Computed values

As measured, SiC (F-43m) has a = 4.36 Å (3C, 300 K). At the PBEsol level, 3C-SiC (F-43m, no. 216) shows a cell length a of 4.357 Å.